Simulation summary

A freestanding sheet of V2CS2 (P-3m1) (3-layer slab) was studied in r2SCAN+D3(BJ), where its cleaving energy equals 0.53 J/m².
Within PET-OMAD-S+D3(BJ) (machine-learned potential), a freestanding sheet of LaHCl2 (R3m) (1-layer) is found to have a cleaving energy of 0.34 J/m².
A freestanding sheet of IrNi3Se8 (P-3m1) (2-layer slab) was studied in r2SCAN+D3(BJ), where its cleaving energy equals 0.67 J/m².
A sheet of HgTlF6 (P-1) (1 layer) was studied in rev-vdW-DF2, where its cleaving energy equals 0.34 J/m².
Within rVV10, a freestanding sheet of WMo2S5Te (Cm) (3-layer slab) is found to have a cleaving energy of 0.52 J/m².
A freestanding sheet of Sb6SeTe8 (C2/m) (1-layer) was studied in HSE06+D3, where its cleaving energy equals 0.25 J/m².
Within r2SCAN+D3(BJ), a sheet of InGeS3 (P-31m) (4 layers) is found to have a cleaving energy of 0.29 J/m².
A freestanding sheet of HfZrSSe3 (Cm) (2-layer slab) was studied in rVV10, where its cleaving energy equals 0.40 J/m².